Calculated properties

compound  system  theory  remark  result
the aqueous cleavage of the Al-As bond of AlCl2(H2O)-AsH2 (a cluster model of AlAs) by acid hydrolysis with H3O⁺  3 further explicit waters, etchant at 1 mol/L, hydrolysis  ωB97M-V/C-PCM//B3LYP-D4  this method missed its lab check; the change with temperature is unreliable; the metal has fewer neighbors than in many solids, so may react far more easily than its film; the metal may hold too few waters; ωB97M-V's barriers on metals are below measured ones  log10 of the Eyring rate per bond in s⁻¹ (80 °C, 1 mol/L of etchant) 3.8; log10 of the Eyring rate per bond in s⁻¹ (160 °C, 1 mol/L of etchant) 3.6
aqueous cleavage of the Si-Si bond of SiH(OH)-SiH2 in the ring SiH(OH)(SiH2)3 (a cluster model of amorphous silicon) by HF2⁻  3 additional explicit water molecules, 1 M etchant, associative mechanism  DLPNO-CCSD(T)/CBS//B3LYP-D4 plus ωB97M-V/SMD solvation  this method missed its lab check; the change with temperature is unreliable  log10 of the Eyring rate per bond in s⁻¹ (80 °C, 1 mol/L of etchant) 3.7
wet-etch step in which aqueous OH⁻ breaks the Si-O bond of the SiGe oxide model SiF3-OGe(OH)3  3 additional explicit water molecules, 1 M etchant, associative mechanism  LC-ωPBE-D3(BJ)/SMD//B3LYP-D4  this method missed its lab check; the change with temperature is unreliable  log10 of the Eyring rate per bond in s⁻¹ (80 °C, 1 mol/L of etchant) 4.0
Ge–Si hydrolysis (cluster: Ge(SiH3)(OH)2-SiH3, model for: SiGe, reagent and solvent: water)  pure water, 3 explicit water molecules added, via the associative pathway  r2SCAN-D4/SMD//B3LYP-D4  this method missed its lab check; the change with temperature is unreliable; ωB97M-V's barriers for Ge and SiGe are far above those from measured etch rates  log10 of the Eyring rate per bond in s⁻¹ (80 °C, in pure water) -10.4; log10 of the Eyring rate per bond in s⁻¹ (160 °C, in pure water) -7.7